Calculated properties

Calculations on a free-standing 2D crystal of InSb2Se (R3m, rhombohedral) (3L) with r2SCAN+D3(BJ) yield a cleavage energy of 0.44 J/m2.